Simulation summary

HSE gives Lu incorporated on the Hf sublattice (Lu_Hf) in ferroelectric orthorhombic HfO₂ (total spin moment of 1 μB in the 0 charge state and 0 μB in the -1 charge state) (remark: the same atoms are lower as another defect; the host itself traps this carrier about as well) a (−1/0) acceptor level above the valence band of 0.58 eV and a (−1/0) acceptor level below the conduction band of 5.51 eV.
r2SCAN+rVV10 predicts that coplanar F_Se–V_Se defect pair in 2D 2H-WSe₂ (free-standing monolayer) (remark: the same atoms are lower as another defect; such values missed their lab check) has a (0/+1) donor level above the valence band of 0.62 eV, a (0/+1) donor level below the conduction band of 1.08 eV, a Fermi-level position of the +1/0 charge-state transition, with the vacuum level as zero of -4.72 eV, a (−1/0) acceptor level above the valence band of 1.51 eV, a (−1/0) acceptor level below the conduction band of 0.20 eV and a Fermi-level position of the 0/-1 charge-state transition, with the vacuum level as zero of -3.84 eV.
r2SCAN+rVV10 with spin–orbit coupling gives C on B's site in free-standing monolayer h-BN (remark: the electrons may not be bound; such values missed their lab check) a (−1/0) acceptor level above the valence band of 5.25 eV and a Fermi-level position of the 0/-1 charge-state transition, with the vacuum level as zero of -0.79 eV.
r2SCAN+rVV10 with HSE06 band edges + a hydrogenic model with r2SCAN's band mass predicts that P incorporated on the O sublattice (P_O) in alpha-SnO (space group P4/nmm) (remark: an unsure finite-size correction; this method missed its lab check) has a (−1/0) acceptor level above the valence band of 0.11 eV and a (−1/0) acceptor level below the conduction band of 0.16 eV.